Calculated properties

Mn1 O4 W1 (space group Cmcm), neutral Mn interstitial (Mn$_{i}$), 36-atom cell / r2SCAN (remark: not the ground state; doubtful) / calculated widest gap near the Fermi level 0.663 eV
SrGeP2 (space group I-42d) / HLE17 / calculated widest gap near the Fermi level 1.174 eV / calculated gap between filled and empty levels 1.174 eV
Ga1 Ge4 Rh3 Y2 (space group P$\bar{4}$m2), neutral Ga on the Rh site (Ga$_{Rh}$) (5-fold site), 30-atom cell, from the pure elements / PBEsol / defect formation energy 0.8 eV
CuInSn, (101) film, about 11 Å thick ({111} on the underlying cubic axes), with Pd for the outermost In / r2SCAN (remark: doubtful) / density of states within about 0.2 eV of the Fermi level 0.390 states/eV per atom
(100)-oriented Al1 La2 Ru2 surface (space group Immm), 6.0 Å film / HSE06 / work function 3.0 eV
Al1 C1 Sc2 Zr1 (space group P4/mmm) / GAM / bulk modulus 121 GPa
C3 Ru2 Ti5 (space group R$\bar{3}$m), neutral B interstitial defect (B$_{i}$), 40-atom cell, from the pure elements / r2SCAN+SOC (remark: doubtful: it includes the strain energy of another functional's geometry) / defect formation energy -0.4 eV
Mo3 S2 Te6 Ti1 (space group Pm), vanadium incorporated on the Mo sublattice (next to 2 S and 4 Te), 1 in 6 / r2SCAN+rVV10 (remark: doubtful: it includes the strain energy of another functional's geometry) / substitution energy -0.1 eV
As1 K5 Li1 Sb1 (space group R3m) / PBEsol / shear modulus (Hill average) 5.61 GPa / Young's modulus (Hill average) 14.94 GPa / energy of mixing from K5LiSb2 and K5LiAs2 in the R-3m structure 2.948 meV/atom / Poisson's ratio (Hill average) 0.332 / highest zone-centre vibration of the computed cell 472.3 cm⁻¹
(110)-oriented Rb2 Se2 Te1 surface (space group Cmc2$_{1}$), 19.0 Å film / HSE06 / calculated smallest direct gap 1.790 eV
Ag3 Au1 (space group I4/mmm), Cu incorporated on the Au sublattice (Cu$_{Au}$), 1 in 8 / r2SCAN / substitution energy 0.7 eV
Ca4MgNbO6 (space group C2/m) / r2SCAN / energy of formation -2.8 eV per atom